| Crystal | Space group | Functional | Remark | Formation energy [eV per atom] |
|---|---|---|---|---|
| CuAlSeTe | Cc, No. 9 | PET-OMat-S (machine-learned potential) | - | -0.5 |
| Cr2Cu2SbS6 | C2/m, No. 12 | LDA | doubtful: it includes the strain energy of another functional's geometry | -0.4 |
| Rh3NiGa2 | P4/mmm, No. 123 | PBEsol | - | -0.4 |
| Cs2LiIrBr6 | P-3m1, No. 164 | r2SCAN | - | -1.5 |